Calculated properties

We ran r2SCAN on cleavage through a sheet of interstitial H in the (0001) plane of SiC (P63mc) (4H polytype, 6.1 H per nm² or 1 per 2 primitive cells of the plane, neutral cell, cut between atomic planes 1.89 Å apart, with Si outermost on one side and C on the other) (remark: not checked against measurements; may depend on the slab's thickness) and found that its rigid ΔW_sep per H atom (doped minus pure crystal) is -4.32 eV.